rhombohedral YIn2AlO6 in #146, point defect In_Y[0], 40 atoms per supercell by HSE06@PBE => computed maximum bandgap in the neighbourhood of the Fermi energy 3.904 eV, computed gap between the highest occupied and lowest unoccupied levels 3.904 eV